With DFT (PBEsol), we obtain for SnCaK₂Se₄ (P2/m, monoclinic) a volume of 28.1 Å³/atom.

With r²SCAN+SOC, we obtain for ZnPt₄Hf₂Mg (R-3m, rhombohedral) (uniaxially strained by -1.2% along [0001]) a volume of 16.5 Å³/atom.

With vdW-DF-C09, we obtain for NaCuIn2Se4 (Fmm2) a volume of 27.5 Å³/atom.

With HSE06 hybrid DFT, we obtain for Co₂Cr (Cmcm, orthorhombic) (+1% equibiaxial strain in (001)) a volume of 10.2 Å³/atom.